crystal  system  functional  remark  result
silicon-doped c-BN (F-43m) (Si on 3.12% of N sites, 2.7×10²¹ Si atoms per cm³)  ordered neutral dopants, r2SCAN lattice parameters of the pristine host, site symmetry 3m, spin-orbit coupling neglected  r2SCAN  not checked against measurements; another form is close in energy, and other methods may prefer it  doping-induced energy shift of the lowest VBM sublevel, majority spin -0.490 eV; spectral weight of the lowest level of the split valence band edge (majority spin) 21 %; shift of the second-lowest majority-spin VBM-derived level upon doping -0.427 eV; spectral weight of the second-lowest VBM-derived level (majority spin) 48 %; energy shift on doping of the third-lowest valence-band-edge state, majority spin 1.372 eV; spectral weight of the third-lowest level into which the valence band edge splits, majority spin 11 %
P-4m2 Si3Ge with 7.5×10²⁰ O atoms/cm³ occupying 2.08% of the Si positions  ordered-alloy crystal, periodically repeated neutral dopant, C2v site next to 2 Si and 2 Ge, fixed undoped r2SCAN cell, no spin–orbit coupling  TASK on r2SCAN geometries  not checked against measurements; the valence band edge is ill-defined  change in energy with doping of the lowest level arising from valence band edge splitting -0.276 eV; spectral weight of the lowest sublevel of the split valence band edge 25 %; shift of the second-lowest VBM sublevel (doped − undoped) -0.184 eV; Bloch spectral weight of the second level of the split VBM in order of increasing energy 44 %; ΔE on doping of the third-lowest level into which the VB edge splits 0.559 eV; spectral weight of the third-lowest level into which the valence band edge splits 22 %